Formula	System	Theory	Remark	Arsenic-75 hyperfine tensor eigenvalue with the smallest absolute value [MHz]	Principal HFCC A(⁷⁵As), intermediate in magnitude [MHz]	⁷⁵As principal hyperfine coupling constant of largest magnitude [MHz]
cubic GaAs	O–Se complex (O_As–Se_As), charge +1, spin 1/2, about Cs symmetry, nucleus: As with 4 Ga at 2.43 to 2.46 Å, 6.32 Å from the atom with the most spin	HSE06 hybrid DFT	this charge is never the stable one; the isotropic part lacks core polarization; in a test radical the isotropic part was over 25% off the all-electron value	12.5	13.0	26.6